Simulation summary

Task: estimate the r²SCAN result for tetragonal Rb₂SnClI₅ in No. 107.
Answer: atomic volume 42.6 Å³/atom